Calculated properties

Formula & System & Method & Remark & IR intensity per cell with the field normal to the surface [km/mol] \\
\hline
hydroxylated α-cristobalite SiO2(101) (single silanols, 4.9 OH/nm²) & band of the Si-O stretch of OH bonded to Si (mixed with the bend of OH bonded to Si; the lower in wavenumber of 2 such; one mode per cell) at the reacting site before the step O-HfCl2(OH)* + H2O → O-HfCl(OH)2* + HCl (earlier: HfCl4 binds at O-H and loses Cl as HCl, then H2O replaces the grafted group's Cl with OH, releasing HCl), cell covering 1.6 square nanometres & PBEsol & not checked against measurements & 37 \\